{"formula": "MgNb2O6", "sg": "Pbcn", "xc": "DFT (r2SCAN)", "r2SCAN-calculated ε_inf": 4.51}
{"formula": "LiNb15N16", "sg": "Fmm2, orthorhombic", "xc": "DFT (r2SCAN)", "B_0 [GPa]": 315}
{"formula": "WC-type ZrS", "case": "(10-10) face", "xc": "DFT (r2SCAN)", "specific surface energy [J/m²]": 1.63}
{"formula": "Mg3Ag2", "sg": "I4/mmm, tetragonal", "xc": "DFT (r2SCAN)", "calculated band gap [eV]": 0.00}
{"formula": "hR24-WB3", "sg": "R-3m, rhombohedral", "case": "(01-12) face", "xc": "r2SCAN+rVV10", "vacuum work function [eV]": 5.46}
{"formula": "Pt12Si5", "sg": "P4/n", "case": "(100) surface", "xc": "DFT (r2SCAN)", "r²SCAN ΔE_ads(H) [eV]": -0.43, "r²SCAN ΔE_ads(O) [eV]": 0.52, "E_ads(H) − E_ads(O) (r2SCAN) [eV]": -0.95}
{"formula": "Hf5ZrN6", "sg": "P3m1, trigonal", "xc": "DFT (r2SCAN)", "atomic volume [Å³/atom]": 11.7}
{"formula": "Gd3Bi2O8", "sg": "Cm, monoclinic", "xc": "r2SCAN+rVV10", "remark": "the magnetic order is undecided", "maximum local moment m_max [μ_B]": 6.87, "J_s [T]": 0.00, "min(E_non-FM) − E_FM [meV per magnetic atom]": -4}
{"formula": "Li24PtNb7O32", "sg": "R3m, rhombohedral", "xc": "DFT (r2SCAN)", "atomic volume [Å³/atom]": 9.2}
{"formula": "CrVO4-type TlPO4", "xc": "hybrid DFT (HSE06)", "calculated E_g^dir [eV]": 2.92, "calculated SOC-corrected band gap [eV]": 2.54}
{"formula": "Li4WO5", "sg": "I4", "xc": "DFT (r2SCAN)", "atomic volume [Å³/atom]": 8.8}
{"formula": "TaRu7", "sg": "P-6m2, hexagonal", "case": "C at an interstitial site (C_{i})", "xc": "DFT (r2SCAN)", "binding energy E_b of one inserted C atom [eV]": -0.47, "partial atomic volume of a single added C atom [Å3]": 7.3, "change in total magnetic moment of the cell on adding one C atom [μ_B]": 0.00}
{"formula": "Nb2S", "sg": "C2/m, monoclinic", "case": "(001) face", "xc": "RPBE", "hydrogen adsorption energy calculated with the RPBE functional [eV]": -0.12, "adsorption energy of OH calculated with the RPBE functional [eV]": -0.73, "RPBE adsorption energy of H relative to that of OH [eV]": 0.61}
{"formula": "Co5Ru11", "sg": "P4/mmm, tetragonal", "xc": "DFT (r2SCAN)", "B_0 [GPa]": 234}
{"formula": "Ir8As23S", "sg": "Pm, monoclinic", "xc": "DFT (r2SCAN)", "formation energy from the elements [eV per atom]": -0.47}
{"formula": "ScIn", "sg": "P4/mmm, tetragonal", "xc": "DFT (r2SCAN)", "G [GPa]": 39, "Young's modulus [GPa]": 100}
{"formula": "Ca3Pd2Sn2", "sg": "Pbcm, orthorhombic", "xc": "DFT (r2SCAN)", "mass per unit volume [g/cc]": 5.44, "decomposition energy ΔE_d (compound minus competing phases) [meV per atom]": -28, "cohesive energy [eV per atom]": 3.84, "N(E_F) [per eV per atom]": 0.41}
{"formula": "Ni7SnP2", "sg": "I4/mmm", "xc": "DFT (r2SCAN)", "magnetization M [Bohr magnetons per atom]": 0.03}
{"formula": "In3AsTeSe2", "sg": "Cm, monoclinic", "case": "neutral In vacancy defect (VIn), In-rich regime", "xc": "r2SCAN+rVV10", "E_form [eV]": 2.82}
{"formula": "bcc V", "case": "(411) face", "xc": "DFT-PBEsol", "vacuum work function [eV]": 3.88, "experiment": "V (Im-3m): work function 4.44 eV (contact potential)"}
{"formula": "delafossite PdRhO2", "case": "He at an interstitial site (He_{i})", "xc": "DFT (r2SCAN)", "remark": "in a cell of 16 atoms", "binding energy E_b of one inserted He atom [eV]": -1.75, "partial atomic volume of a single added He atom [Å3]": 5.4}
{"formula": "Ca2Mn3O8", "sg": "C2/m, monoclinic", "xc": "DFT (r2SCAN)", "mass per unit volume [g/cc]": 4.16, "decomposition energy ΔE_d (compound minus competing phases) [meV per atom]": -43, "cohesive energy [eV per atom]": 5.34}
{"formula": "Ba2SrWO6", "sg": "C2/m", "xc": "DFT (r2SCAN)", "Debye velocity v_D [km s⁻¹]": 2.61, "maximum speed of sound in any direction [km s⁻¹]": 5.56, "minimum sound velocity over all directions [km s⁻¹]": 1.57, "Z_ac (polycrystalline) [MRayl]": 33.3, "minimum lattice thermal conductivity at 300 K (Cahill model) [W m-1 K-1]": 0.78}
{"formula": "ScHf4N5", "sg": "R-3m", "case": "interstitial O", "xc": "DFT (r2SCAN)", "binding energy E_b of one inserted O atom [eV]": 1.00, "partial atomic volume of a single added O atom [Å3]": 12.0, "change in total magnetic moment of the cell on adding one O atom [μ_B]": 0.00}